Formula; Space group; System; Functional; Remark; Surface energy per unit area [J/m^2]
tetragonal Ag-Al compound Ag7Al; I4/mmm; (100) surface, 6.1 Å thick film; HSEsol; doubtful: it includes the strain energy of another functional's geometry; 1.1
monoclinic Sc-Ag-Zn compound ScAg8Zn2; C2/m; (110) surface, 7.9 Å thick film; LDA; doubtful: it includes the strain energy of another functional's geometry; 1.7
Ti4O5; I4/m; (001) surface, 8.3 Å film; PBEsol; -; 1.0
orthorhombic BeZnTe2 (beryllium zinc telluride); Pna21; (010) surface, 8.2 Å thick film; PBEsol; -; 0.4
cubic V-Ru compound V3Ru; Fm-3m; (110) surface, 4.2 Å thick film; mBEEF; doubtful: it includes the strain energy of another functional's geometry; 2.8
hexagonal Ag-Al compound AgAl; P63/m; (0001) surface, 9.4 Å thick film; r2SCAN+rVV10; doubtful: it includes the strain energy of another functional's geometry; 1.0
orthorhombic Ta2MoN3 (tantalum molybdenum nitride); Pmc21; (010) surface, 8.9 Å thick film; WC; doubtful: it includes the strain energy of another functional's geometry; 3.2
FrK2As; Fm-3m; (110) surface, 8.8 Å film; HISS; doubtful: it includes the strain energy of another functional's geometry; 0.3